Simulation summary

Within GLLB-SC, GeSi3O8 (space group C2) (-0.5% axial strain in the [010] direction) is found to have a hole effective mass mh* harmonically averaged over directions of 2.835 m0. Within DFT (LDA), MoReSn2S8 (space group P3m1) (remark: doubtful: it includes the strain energy of another functional's geometry) is found to have a formation energy of -0.4 eV atom⁻¹. SnGe3TeSe3 (space group Pm) (+1.6% (001) biaxial strain) was studied in rVV10, where its lattice parameter along the a axis equals 4.635 Å, its b lattice parameter equals 4.171 Å, its length of lattice vector c equals 11.56 Å, its D_calc equals 5.212 g/cm^3, its average nearest-neighbor distance equals 2.669 Å and its smallest first-neighbour distance of tellurium equals 2.821 Å. Sn4S3SeTe4 (space group P3m1) was studied in DFT (LDA) (remark: doubtful: the average over energy may be far from the value at the Fermi level itself, and can even change the other way), where its mean density of states in a window of roughly ±0.4 eV centred on EF equals 0.393 states/eV per atom.